Calculations on MgAg2GeS4 (I-4) with PBEsol yield a CBM effective mass of 0.17 mₑ.
With PBEsol, we obtain for RbAlSe2 (C2/c) a CBM effective mass of 0.25 mₑ.
With PBEsol, we obtain for AgAs2 (P21/c) a CBM effective mass of 0.17 mₑ.
Calculations on NaAg2AsO4 (I-42m) with r²SCAN+D3(BJ)-ATM yield a CBM effective mass of 0.33 mₑ.
Calculations on ScSiTe3 (P-31m) with rev-vdW-DF2 yield a CBM effective mass of 0.49 mₑ.
Calculations on tetragonal strontium molybdate with TASK yield a CBM effective mass of 2.92 mₑ.
With HISS, we obtain for ordered CaAl0.5Ga0.5AsO (Cm) a CBM effective mass of 0.28 mₑ.
Calculations on a sheet of PtTeCl2 (P-1) (2 layers) with rVV10 yield a CBM effective mass of 0.83 mₑ.
Calculations on a sheet of AlGeTe3 (P-31m) (1-layer slab) with PBEsol+D3(BJ) (remark: doubtful) yield a CBM effective mass of 0.10 mₑ.
Calculations on a sheet of ZrTeS4 (P2/m) (2 layers) with EV93 (remark: doubtful) yield a CBM effective mass of 0.60 mₑ.
Calculations on a sheet of Ag2CdP2S6 (C2/c) (2 layers) with r²SCAN+D3(BJ) yield a CBM effective mass of 0.21 mₑ.
Calculations on ScBi3Se6 (P21/m) with LDA yield a CBM effective mass of 0.25 mₑ.
Calculations on MgZnGa4Se6Te2 (C2) with r2SCAN yield a CBM effective mass of 0.18 mₑ.
Calculations on GdCuO3 (Pnma) with r2SCAN yield a CBM effective mass of 1.27 mₑ.
With HSE06, we obtain for BaAgI3 (C2/m) a CBM effective mass of 0.29 mₑ.
Calculations on La2GeI2 (R-3m) with HSE06+D3 yield a CBM effective mass of 0.40 mₑ.